Calculated properties

Mg$_{7}$Au [Fm$\bar{3}$m] | DFT-r2SCAN | DOS at the Fermi level (SOC included) 0.45 per eV per atom